First-principles data

compound, symmetry, case, theory, calculated bandgap [eV]
trigonal TiSnPtSe₆ (titanium tin platinum selenide), "P312, #149", "2D sheet, 2 layers", HISS+SOC, 1.14